{"formula": "α-cristobalite SiO₂(101) with 4.9 Q3 silanols (single Si-OH) per nm²", "case": "reaction O-MoCl4* + H2O2 → O-MoCl3(OOH)* + HCl (co-reactant's ligand exchange; following O-H* + MoCl5 → O-MoCl4* + HCl; the grafted Mo is bonded to one O of the surface), 1.63 nm² simulation cell", "xc": "transition-state theory on HSE06-D3(BJ)//r2SCAN+rVV10 with a CCSD(T) cluster correction", "remark": "r2SCAN+rVV10 missed its lab check on barriers; a lower path may exist; the products lie above the transition state; the saddle may be that of another motion", "log10 of the gas-surface reaction rate in s⁻¹ per free site at a reactant gas pressure of 1 Torr and 200 °C": 2.2, "log10 of the gas-surface reaction rate in s⁻¹ per free site at a reactant gas pressure of 1 Torr and 300 °C": 2.1, "log10 of the gas-surface reaction rate in s⁻¹ per free site at a reactant gas pressure of 1 Torr and 400 °C": 2.0, "log10 of the rate constant in s⁻¹ from the adsorbed state at 100 °C": 2.0, "log10 of the rate constant in s⁻¹ from the adsorbed state at 200 °C": 4.5, "log10 of the rate constant in s⁻¹ from the adsorbed state at 300 °C": 6.2}
{"formula": "clean InAs(110)", "case": "reaction H2O(g) → OH* + H* (dissociative adsorption; OH goes to the In atom and H to the As atom) at two bonded surface atoms (bare In and bare As), 1.57 nm² cell", "xc": "transition-state theory on HSE06-D3(BJ)//r2SCAN+rVV10", "remark": "r2SCAN+rVV10 missed its lab check on barriers", "log10 of the gas-surface reaction rate in s⁻¹ per free site at a reactant gas pressure of 1 Torr and 400 °C": -3.2, "log10 of the gas-surface reaction rate in s⁻¹ per free site at a reactant gas pressure of 1 Torr and 550 °C": -2.1, "log10 of the gas-surface reaction rate in s⁻¹ per free site at a reactant gas pressure of 1 Torr and 700 °C": -1.2, "log10 of the rate constant in s⁻¹ from the adsorbed state at 400 °C": 1.4, "log10 of the rate constant in s⁻¹ from the adsorbed state at 550 °C": 3.5, "log10 of the rate constant in s⁻¹ from the adsorbed state at 700 °C": 5.0}
{"formula": "Si(100)-(2×1):Br with one Br per dimer atom", "case": "etch step (*Si)2SiBr2 + HCl(g) → (*Si)SiBr2Cl + *SiH (HCl breaking the Si-Si back bond; once the site has reacted with 1 Br2), lateral cell size: 1.18 nm²", "xc": "transition-state theory on rev-vdW-DF2//r2SCAN+rVV10", "remark": "r2SCAN+rVV10 missed its lab check on barriers; a barrierless path may exist; a lower path may exist; includes the strain of a crowded layer; one ligand starts as a bridge to another atom", "log₁₀[r(1 Torr, 25 °C)/s⁻¹] for reaction from the gas phase (r per free site)": -25.7, "log₁₀[r(1 Torr, 250 °C)/s⁻¹] for reaction from the gas phase (r per free site)": -13.8, "log₁₀[r(1 Torr, 600 °C)/s⁻¹] for reaction from the gas phase (r per free site)": -7.2, "log10 of the rate constant in s⁻¹ for reaction from the adsorbed state at 25 °C": -19.7, "log10 of the rate constant in s⁻¹ for reaction from the adsorbed state at 250 °C": -6.4}
{"formula": "clean Ge(001)-2×1", "case": "reaction SiH4(g) → SiH3* + H* (dissociative adsorption; SiH3 goes to the Ge atom and H to the B atom) at the two atoms of one dimer (bare Ge and bare B), 2.56 nm² cell", "xc": "transition-state theory on rev-vdW-DF2//r2SCAN+rVV10", "remark": "r2SCAN+rVV10 missed its lab check on barriers; a higher saddle may lie on the way; the saddle covers only a later part of the step", "log10 of the gas-surface reaction rate in s⁻¹ per free site at a reactant gas pressure of 1 Torr and 400 °C": 4.8, "log10 of the gas-surface reaction rate in s⁻¹ per free site at a reactant gas pressure of 1 Torr and 500 °C": 4.5}
{"formula": "surface-fluorinated α-Al₂O₃(0001), 10.2 F nm⁻²", "case": "ligand transfer F* + SiCl(CH3)3 → Cl* + SiF(CH3)3, which hands Cl to a top Al atom (originally bonded to 2 O and 2 F), in-plane supercell area: 1.37 nm2", "xc": "transition-state theory on rev-vdW-DF2//r2SCAN+rVV10", "remark": "r2SCAN+rVV10 missed its lab check on barriers; the products lie above the transition state; the starting site has a lower form", "log10 of the rate of passing over the activation barrier in s⁻¹ per available site, gas reactant at 1 Torr, 150 °C": 2.4, "log10 of the rate of passing over the activation barrier in s⁻¹ per available site, gas reactant at 1 Torr, 250 °C": 2.0, "log10 of the rate of passing over the activation barrier in s⁻¹ per available site, gas reactant at 1 Torr, 350 °C": 1.8, "log10 of the rate constant (s⁻¹) from the adsorbed state at 150 °C": 6.8, "log10 of the rate constant (s⁻¹) from the adsorbed state at 250 °C": 7.8, "log10 of the rate constant (s⁻¹) from the adsorbed state at 350 °C": 8.5}
{"formula": "GaAs (110) surface, OH:Ga = 1:1 and H:As = 1:1 in the top layer, OH on Ga and H on As", "case": "reaction O-H* + Si2Cl6 → O-Si(SiCl3)Cl2* + HCl (first ligand exchange; SiCl3 = trichlorosilyl), 1.35 nm² simulation cell", "xc": "transition-state theory on r2SCAN+rVV10", "remark": "this method missed its lab check on barriers; a lower path may exist", "log10 of the gas-surface reaction rate in s⁻¹ per free site at a reactant gas pressure of 1 Torr and 100 °C": 3.9, "log10 of the gas-surface reaction rate in s⁻¹ per free site at a reactant gas pressure of 1 Torr and 200 °C": 2.8, "log10 of the gas-surface reaction rate in s⁻¹ per free site at a reactant gas pressure of 1 Torr and 300 °C": 2.2, "log10 of the gas-surface reaction rate in s⁻¹ per free site at a reactant gas pressure of 1 Torr and 400 °C": 1.7}
{"formula": "hydroxylated monoclinic HfO₂(1̄11), with 2.3 terminal OH and 2.3 bridging OH per nm²", "case": "reaction O-H* + GeI4 → O-GeI3* + HI (first ligand exchange), computational cell spanning 1.31 nm^2", "xc": "transition-state theory on RPBE//r2SCAN+rVV10", "remark": "r2SCAN+rVV10 missed its lab check on barriers; the saddle may be that of another motion; this method's largest rise lies between other states", "log10 of the pseudo-first-order rate constant (s⁻¹) for reaction of a free site with the gas at 1 Torr and 200 °C": -12.7, "log10 of the pseudo-first-order rate constant (s⁻¹) for reaction of a free site with the gas at 1 Torr and 300 °C": -10.7, "log10 of the pseudo-first-order rate constant (s⁻¹) for reaction of a free site with the gas at 1 Torr and 400 °C": -9.2}
{"formula": "chlorine-passivated germanium (001) surface with 2×1 periodicity", "case": "reaction PH3(g) + Cl* → PH2* + HCl(g) (exchange with a surface group; the two bonds swap partners) at a surface Ge atom, 2.56 nm² simulation cell", "xc": "transition-state theory on rev-vdW-DF2//r2SCAN+rVV10", "remark": "not checked against measurements", "log10 of the gas-surface reaction rate in s⁻¹ per free site at a reactant gas pressure of 1 Torr and 300 °C": -1.1, "log10 of the gas-surface reaction rate in s⁻¹ per free site at a reactant gas pressure of 1 Torr and 400 °C": -0.6, "log10 of the gas-surface reaction rate in s⁻¹ per free site at a reactant gas pressure of 1 Torr and 500 °C": -0.2}
{"formula": "β-Si3N4(0001) with 6.0 NH2 and 6.0 NH per nm²", "case": "etch step (*N)2(*NH)Ge(NH2) + HCl(g) → (*N)2(*NH)GeCl + NH3(g) (HCl replacing NH2; Ge in place of the reacting Si atom), 1.50 nm² cell", "xc": "transition-state theory on HSE06-D3(BJ)//r2SCAN+rVV10 with a ωB97M-V cluster correction", "remark": "r2SCAN+rVV10 missed its lab check on barriers; a higher saddle may lie on the way; the saddle covers only a later part of the step", "log₁₀[r(1 Torr, 250 °C)/s⁻¹] for reaction from the gas phase (r per free site)": -2.2, "log₁₀[r(1 Torr, 600 °C)/s⁻¹] for reaction from the gas phase (r per free site)": -0.3}
{"formula": "OH/H₂O-terminated GaN(0001) in a 3:1 ratio over all outermost Ga atoms", "case": "reaction O-H* + InMe3 → O-InMe2* + CH4 (first ligand exchange), 1.05 nm² simulation cell", "xc": "transition-state theory on ωB97M-V//r2SCAN+rVV10", "remark": "r2SCAN+rVV10 missed its lab check on barriers; other bonds change too; the polar slab has an unscreened field", "log10 of the gas-surface reaction rate in s⁻¹ per free site at a reactant gas pressure of 1 Torr and 300 °C": 3.9, "log10 of the gas-surface reaction rate in s⁻¹ per free site at a reactant gas pressure of 1 Torr and 400 °C": 3.2, "log10 of the rate constant in s⁻¹ from the adsorbed state at 100 °C": 8.0, "log10 of the rate constant in s⁻¹ from the adsorbed state at 200 °C": 9.0, "log10 of the rate constant in s⁻¹ from the adsorbed state at 300 °C": 9.7, "log10 of the rate constant in s⁻¹ from the adsorbed state at 400 °C": 10.2}
{"formula": "amorphous Ta2O5 with 4.7 OH per nm²", "case": "reaction O-Ta(NtBu)(NEt2)2* + H2O → O-Ta(NtBu)(NEt2)(OH)* + HNEt2 (co-reactant's ligand exchange; following O-H* + Ta(NtBu)(NEt2)3 → O-Ta(NtBu)(NEt2)2* + HNEt2; the grafted Ta is bonded to one O of the surface), 1.27 nm² cell", "xc": "transition-state theory on HSE06-D3(BJ)//r2SCAN+rVV10", "remark": "r2SCAN+rVV10 missed its lab check on barriers; one patch of a glass that a learned potential made; the starting surface has a lower form", "log10 of the gas-surface reaction rate in s⁻¹ per free site at a reactant gas pressure of 1 Torr and 300 °C": 4.8, "log10 of the gas-surface reaction rate in s⁻¹ per free site at a reactant gas pressure of 1 Torr and 400 °C": 4.4, "log10 of the rate constant in s⁻¹ from the adsorbed state at 100 °C": 9.2, "log10 of the rate constant in s⁻¹ from the adsorbed state at 200 °C": 10.0, "log10 of the rate constant in s⁻¹ from the adsorbed state at 300 °C": 10.5, "log10 of the rate constant in s⁻¹ from the adsorbed state at 400 °C": 10.9}
{"formula": "otherwise H-terminated 3C-SiC(001)-(2×1) surface", "case": "reaction C2H4(g) → C2H4* (addition to dangling bonds; one C atom bonds to the bare site) at a bare Si atom, neighbouring Si site occupied by H, cell area 1.52 nm²", "xc": "transition-state theory on HSE06-D3(BJ)//r2SCAN+rVV10", "remark": "r2SCAN+rVV10 missed its lab check on barriers", "log10 of the gas-surface reaction rate in s⁻¹ per free site at a reactant gas pressure of 1 Torr and 1100 °C": 3.4, "log10 of the gas-surface reaction rate in s⁻¹ per free site at a reactant gas pressure of 1 Torr and 1350 °C": 3.5, "log10 of the gas-surface reaction rate in s⁻¹ per free site at a reactant gas pressure of 1 Torr and 1600 °C": 3.5}
{"formula": "(2×1)-reconstructed diamond(100), dimer atoms each terminated by one H", "case": "etch step (*C)2(*CH)CH + H2O(g) → (*C)2(*CH)C(OH) + H2(g) (H2O replacing H), lateral cell size: 1.01 nm²", "xc": "transition-state theory on RPBE//r2SCAN+rVV10", "remark": "r2SCAN+rVV10 missed its lab check on barriers", "log₁₀[r(1 Torr, 25 °C)/s⁻¹] for reaction from the gas phase (r per free site)": -66.2, "log₁₀[r(1 Torr, 250 °C)/s⁻¹] for reaction from the gas phase (r per free site)": -35.7, "log₁₀[r(1 Torr, 600 °C)/s⁻¹] for reaction from the gas phase (r per free site)": -19.2}
{"formula": "Ge(001)-(2×1) with all other surface sites capped by H", "case": "reaction Ge2H6(g) → GeH3* + GeH3* (dissociative adsorption; GeH3 goes to the Ge atom and GeH3 to the Ga atom) at the two atoms of one dimer (bare Ge and bare Ga), 2.56 nm² simulation cell", "xc": "transition-state theory on HSE06-D3(BJ)//r2SCAN+rVV10", "remark": "r2SCAN+rVV10 missed its lab check on barriers", "log10 of the gas-surface reaction rate in s⁻¹ per free site at a reactant gas pressure of 1 Torr and 300 °C": 0.9, "log10 of the gas-surface reaction rate in s⁻¹ per free site at a reactant gas pressure of 1 Torr and 400 °C": 1.1, "log10 of the gas-surface reaction rate in s⁻¹ per free site at a reactant gas pressure of 1 Torr and 500 °C": 1.2, "log10 of the rate constant in s⁻¹ from the adsorbed state at 300 °C": 5.9, "log10 of the rate constant in s⁻¹ from the adsorbed state at 400 °C": 7.0, "log10 of the rate constant in s⁻¹ from the adsorbed state at 500 °C": 7.7}
{"formula": "clean bixbyite Sc₂O₃(111)", "case": "ligand transfer O* + SO2Cl2 → O-SO2Cl* + Cl*, which hands Cl to a top Sc atom (originally bonded to 5 O), in-plane supercell area: 1.67 nm2", "xc": "transition-state theory on HSE06-D3(BJ)//r2SCAN+rVV10", "remark": "not checked against measurements; the ligand ends on another atom", "log10 of the rate of passing over the activation barrier in s⁻¹ per available site, gas reactant at 1 Torr, 250 °C": 4.2, "log10 of the rate of passing over the activation barrier in s⁻¹ per available site, gas reactant at 1 Torr, 350 °C": 3.6, "log10 of the rate constant (s⁻¹) from the adsorbed state at 150 °C": 5.6, "log10 of the rate constant (s⁻¹) from the adsorbed state at 250 °C": 6.8, "log10 of the rate constant (s⁻¹) from the adsorbed state at 350 °C": 7.7}
{"formula": "clean GaSb(110)", "case": "reaction SiH4(g) → SiH3* + H* (dissociative adsorption; SiH3 goes to the Ga atom and H to the Sb atom) at two bonded surface atoms (bare Ga and bare Sb), 1.58 nm² cell", "xc": "transition-state theory on HSE06-D3(BJ)//r2SCAN+rVV10", "remark": "r2SCAN+rVV10 missed its lab check on barriers", "log10 of the gas-surface reaction rate in s⁻¹ per free site at a reactant gas pressure of 1 Torr and 400 °C": -2.0, "log10 of the gas-surface reaction rate in s⁻¹ per free site at a reactant gas pressure of 1 Torr and 550 °C": -0.9, "log10 of the gas-surface reaction rate in s⁻¹ per free site at a reactant gas pressure of 1 Torr and 700 °C": -0.1, "log10 of the rate constant in s⁻¹ from the adsorbed state at 400 °C": 3.9, "log10 of the rate constant in s⁻¹ from the adsorbed state at 550 °C": 5.4, "log10 of the rate constant in s⁻¹ from the adsorbed state at 700 °C": 6.5}
{"formula": "pristine β-Ga₂O₃(010)", "case": "etch step CH2F2(g) → CH2F (on 1 O) + F (on 2 Ga), with the surface's O-Ga formed (CH2F2 breaking its C-F bond), lateral cell size: 1.37 nm²", "xc": "transition-state theory on r2SCAN+rVV10", "remark": "not checked against measurements; the surface is metastable, as it has a lower form", "log₁₀[r(1 Torr, 250 °C)/s⁻¹] for reaction from the gas phase (r per free site)": -2.4, "log₁₀[r(1 Torr, 600 °C)/s⁻¹] for reaction from the gas phase (r per free site)": -0.8, "log10 of the rate constant in s⁻¹ for reaction from the adsorbed state at 25 °C": -7.2, "log10 of the rate constant in s⁻¹ for reaction from the adsorbed state at 250 °C": 1.2, "log10 of the rate constant in s⁻¹ for reaction from the adsorbed state at 600 °C": 5.7}
{"formula": "otherwise H-covered AlN(0001)", "case": "reaction N2H4(g) + C2H5* → N2H3* + C2H6(g) (exchange with a surface group; the molecule's H atom bonds to the surface group's C atom, and the rest of the molecule stays on the surface) at a surface Al atom, H on three top atoms in four, a neighbouring Al bears H, 1.00 nm² cell", "xc": "transition-state theory on RPBE//r2SCAN+rVV10", "remark": "not checked against measurements; the surface rearranged as it relaxed", "log10 of the pseudo-first-order rate constant (s⁻¹) for reaction of a free site with the gas at 1 Torr and 1100 °C": 1.4, "log10 of the pseudo-first-order rate constant (s⁻¹) for reaction of a free site with the gas at 1 Torr and 1350 °C": 1.5, "log10 of the pseudo-first-order rate constant (s⁻¹) for reaction of a free site with the gas at 1 Torr and 1600 °C": 1.5, "log10 of the rate constant (s⁻¹) for reaction from the adsorbed state at 1100 °C": 7.2, "log10 of the rate constant (s⁻¹) for reaction from the adsorbed state at 1350 °C": 8.0, "log10 of the rate constant (s⁻¹) for reaction from the adsorbed state at 1600 °C": 8.7}
{"formula": "otherwise unpassivated InSb(110) surface", "case": "reaction PH3(g) + Cl* → PH2* + HCl(g) (exchange with a surface group; the molecule's H atom bonds to the surface group's Cl atom, and the rest of the molecule stays on the surface) at a surface In atom, neighbouring Sb site occupied by H, cell area 1.80 nm²", "xc": "transition-state theory on ωB97M-V//r2SCAN+rVV10", "remark": "not checked against measurements; the barrier may be largely the molecule's release from another site; the products lie above the transition state; the saddle may be that of another motion", "log10 of the gas-surface reaction rate in s⁻¹ per free site at a reactant gas pressure of 1 Torr and 300 °C": -1.4, "log10 of the gas-surface reaction rate in s⁻¹ per free site at a reactant gas pressure of 1 Torr and 400 °C": -0.7, "log10 of the gas-surface reaction rate in s⁻¹ per free site at a reactant gas pressure of 1 Torr and 500 °C": -0.1, "log10 of the rate constant in s⁻¹ from the adsorbed state at 300 °C": 1.7, "log10 of the rate constant in s⁻¹ from the adsorbed state at 400 °C": 3.4, "log10 of the rate constant in s⁻¹ from the adsorbed state at 500 °C": 4.7}
{"formula": "clean Ge(001)-(2×1)", "case": "reaction Si3H8(g) → SiH(SiH3)2* + H* (dissociative adsorption; SiH(SiH3)2 goes to the Sn atom and H to the Ge atom) at neighbouring atoms of two dimers in one row (bare Ge and bare Sn), 2.56 nm² simulation cell", "xc": "transition-state theory on r2SCAN+rVV10", "remark": "this method missed its lab check on barriers; a state with two lone dangling bonds may have a lower, spin-polarized form", "log10 of the gas-surface reaction rate in s⁻¹ per free site at a reactant gas pressure of 1 Torr and 300 °C": 0.6, "log10 of the gas-surface reaction rate in s⁻¹ per free site at a reactant gas pressure of 1 Torr and 400 °C": 0.6, "log10 of the gas-surface reaction rate in s⁻¹ per free site at a reactant gas pressure of 1 Torr and 500 °C": 0.6, "log10 of the rate constant in s⁻¹ from the adsorbed state at 300 °C": 7.0, "log10 of the rate constant in s⁻¹ from the adsorbed state at 400 °C": 7.9, "log10 of the rate constant in s⁻¹ from the adsorbed state at 500 °C": 8.6}
{"formula": "otherwise unpassivated AlSb(110) surface", "case": "reaction H2(g) + CH3* → H* + CH4(g) (exchange with a surface group; the molecule's H atom bonds to the surface group's C atom, and the rest of the molecule stays on the surface) at a surface Al atom, neighbouring Sb site occupied by H, cell area 1.61 nm²", "xc": "transition-state theory on rev-vdW-DF2//r2SCAN+rVV10", "remark": "not checked against measurements", "log10 of the gas-surface reaction rate in s⁻¹ per free site at a reactant gas pressure of 1 Torr and 400 °C": -5.8, "log10 of the gas-surface reaction rate in s⁻¹ per free site at a reactant gas pressure of 1 Torr and 550 °C": -4.2, "log10 of the gas-surface reaction rate in s⁻¹ per free site at a reactant gas pressure of 1 Torr and 700 °C": -3.0}
{"formula": "uncovered InP(110) surface", "case": "reaction WF6 → WF5* + F* (dissociative adsorption), 1.47 nm² simulation cell", "xc": "transition-state theory on r2SCAN+rVV10", "remark": "this method missed its lab check on barriers", "log10 of the gas-surface reaction rate in s⁻¹ per free site at a reactant gas pressure of 1 Torr and 100 °C": 0.2, "log10 of the gas-surface reaction rate in s⁻¹ per free site at a reactant gas pressure of 1 Torr and 200 °C": 0.4, "log10 of the gas-surface reaction rate in s⁻¹ per free site at a reactant gas pressure of 1 Torr and 300 °C": 0.6, "log10 of the gas-surface reaction rate in s⁻¹ per free site at a reactant gas pressure of 1 Torr and 400 °C": 0.8, "log10 of the rate constant in s⁻¹ from the adsorbed state at 100 °C": 1.1, "log10 of the rate constant in s⁻¹ from the adsorbed state at 200 °C": 3.6}
{"formula": "bare nickel (111) facet", "case": "etch step SF6(g) → 3 F (each on 1 Ni) + SF3 (near the surface, with no covalent bond to it), where the SF3 is held as a cation (SF6 breaking its S-F bond), in-plane supercell area: 0.83 nm2", "xc": "transition-state theory on RPBE//r2SCAN+rVV10", "remark": "not checked against measurements", "log10 of the rate of passing over the activation barrier in s⁻¹ per available site, gas reactant at 1 Torr, 25 °C": -9.7, "log10 of the rate of passing over the activation barrier in s⁻¹ per available site, gas reactant at 1 Torr, 250 °C": -3.9, "log10 of the rate of passing over the activation barrier in s⁻¹ per available site, gas reactant at 1 Torr, 600 °C": -0.5}
{"formula": "clean GaP(110)", "case": "reaction As(CH3)3(g) → As(CH3)2* + CH3* (dissociative adsorption; As(CH3)2 goes to the P atom and CH3 to the Ga atom) at two bonded surface atoms (bare Ga and bare P), 1.25 nm² cell", "xc": "transition-state theory on rev-vdW-DF2//r2SCAN+rVV10", "remark": "r2SCAN+rVV10 missed its lab check on barriers; a higher saddle may lie on the way", "log10 of the pseudo-first-order rate constant (s⁻¹) for reaction of a free site with the gas at 1 Torr and 400 °C": -8.1, "log10 of the pseudo-first-order rate constant (s⁻¹) for reaction of a free site with the gas at 1 Torr and 550 °C": -6.3, "log10 of the pseudo-first-order rate constant (s⁻¹) for reaction of a free site with the gas at 1 Torr and 700 °C": -5.0, "log10 of the rate constant (s⁻¹) for reaction from the adsorbed state at 400 °C": -3.9, "log10 of the rate constant (s⁻¹) for reaction from the adsorbed state at 550 °C": -0.8, "log10 of the rate constant (s⁻¹) for reaction from the adsorbed state at 700 °C": 1.3}
{"formula": "β-ZrF₄(100) with one added ZrF₄ unit", "case": "ligand transfer F* + SiCl3(CH3) → Cl* + SiFCl2(CH3), which hands Cl to the added Zr atom (originally bonded to 6 F), in-plane supercell area: 1.54 nm2", "xc": "transition-state theory on RPBE//r2SCAN+rVV10", "remark": "r2SCAN+rVV10 missed its lab check on barriers", "log10 of the rate of passing over the activation barrier in s⁻¹ per available site, gas reactant at 1 Torr, 150 °C": -13.7, "log10 of the rate of passing over the activation barrier in s⁻¹ per available site, gas reactant at 1 Torr, 250 °C": -11.1, "log10 of the rate of passing over the activation barrier in s⁻¹ per available site, gas reactant at 1 Torr, 350 °C": -9.4}
{"formula": "amorphous Si₂N₂O surface with 1.7 NH₂/nm², 3.4 OH/nm² and 3.4 NH/nm²", "case": "etch step (*NH)2(*O)Si(OH) + H2O(g) → (*NH)2Si(OH)2 + *OH (H2O breaking the Si-O back bond), cleavage of the 1.66 Å bond of the Si initially coordinated by O at 1.62 and 1.66 Å and N at 1.70 and 1.73 Å, cell area 1.18 nm²", "xc": "transition-state theory on RPBE//r2SCAN+rVV10", "remark": "r2SCAN+rVV10 missed its lab check on barriers; a lower path may exist; its edge-sharing tetrahedra may be unusually reactive; one patch of a glass that a learned potential made; one site of one small amorphous model; the surface is metastable, as it has a lower form", "log₁₀[r(1 Torr, 25 °C)/s⁻¹] for reaction from the gas phase (r per free site)": -30.5, "log₁₀[r(1 Torr, 250 °C)/s⁻¹] for reaction from the gas phase (r per free site)": -16.4, "log₁₀[r(1 Torr, 600 °C)/s⁻¹] for reaction from the gas phase (r per free site)": -8.8, "log10 of the rate constant in s⁻¹ for reaction from the adsorbed state at 25 °C": -23.5, "log10 of the rate constant in s⁻¹ for reaction from the adsorbed state at 250 °C": -8.0}
{"formula": "clean GaAs(110)", "case": "reaction AsH3(g) → AsH2* + H* (dissociative adsorption; AsH2 goes to the Ga atom and H to the N atom) at two bonded surface atoms (bare Ga and bare N), 1.35 nm² cell", "xc": "transition-state theory on r2SCAN+rVV10", "remark": "this method missed its lab check on barriers", "log10 of the gas-surface reaction rate in s⁻¹ per free site at a reactant gas pressure of 1 Torr and 400 °C": 1.1, "log10 of the gas-surface reaction rate in s⁻¹ per free site at a reactant gas pressure of 1 Torr and 550 °C": 1.5, "log10 of the gas-surface reaction rate in s⁻¹ per free site at a reactant gas pressure of 1 Torr and 700 °C": 1.8, "log10 of the rate constant in s⁻¹ from the adsorbed state at 400 °C": 6.7, "log10 of the rate constant in s⁻¹ from the adsorbed state at 550 °C": 7.8, "log10 of the rate constant in s⁻¹ from the adsorbed state at 700 °C": 8.6}